formula	space group	system	method	remark	result
magnesium boronitride	P63/mmc	-0.8% biaxial strain in the (10-10) plane	HSE06	-	calculated electronic band gap 2.50 eV
ordered BeZn0.5Cd0.5Te2	Pm	-	PBEsol	-	V/N 26.1 Å^3/atom
MgScNO	Pmma	-	HSE06	without LO-TO splitting	highest optical phonon frequency at Γ 596 1/cm
copper zirconium phosphide (Cu2ZrP2)	P-3m1	+3% uniaxial strain along [0001]	HSE06	-	frequency of the lowest Γ-point optical mode (negative values denote imaginary frequencies) 110.6 1/cm
W-Pt-Cu compound WPtCu	P4/nmm	-	HSE06	-	incompressibility 225 GPa
InRu2Al3	P4/mmm	-	r²SCAN	-	calculated electronic band gap 0.00 eV
ordered Ga0.5Al0.5SbS3	R3m	-	PET-OMAD-S+D3(BJ) (machine-learned potential)	-	formation energy -0.64 eV/atom
barium lanthanum aluminum oxide (BaLaAl2O6)	Fm-3m	-	HSE06	-	incompressibility 176 GPa